Simulation summary

[LDA] monoclinic Sn4SSe3 [Pm, No. 6]: direction-averaged hole mass m_h (harmonic mean) = 0.433 m_e